Computed values

compound & case & theory & remark & In 1s XPS binding energy shift (initial-state approximation) referenced to the mean of all In sites in the defect-free film [eV] & In 1s BE shift (initial state only, same atom, defective minus pristine) [eV] \\
\hline
am-InGaZnO4 & In atom (bonded to 5 O and 1 H; to 5 O without the defect; 2.39 Å from the defect) at an O vacancy holding two H (charge +2; as one H on metal and a hydroxyl; the missing O was bonded to 1 In, 1 Ga and 1 Zn; nearest metals Ga at 1.8 Å, In at 2.4 Å, Zn at 2.5 Å, Zn at 3.0 Å and Ga at 3.6 Å) & r2SCAN & not checked against measurements; a learned potential made the glass; without the cell's charged background, about 0.2 eV higher per unit of positive charge; with the core hole its sign may differ & 0.92 & 0.54 \\